First-principles data

r2SCAN50 gives MnGe2SeTe2 (space group P3m1) (remark: not the ground state) a net magnetization of 0.8 Bohr magnetons per atom.
DFT (LDA) gives InZnPtBa (space group R3m) a cell volume per atom of 25 Å³/atom.
DFT (r2SCAN) predicts that GaInV10 (space group C2/m) (biaxially strained by -2% in the (100) plane) has a calculated band gap of 0.0 eV.
DFT-PBEsol predicts that Al2Sr3As3P (space group C2) (remark: without LO-TO splitting) has an ω_max(Γ) of 387 cm-1.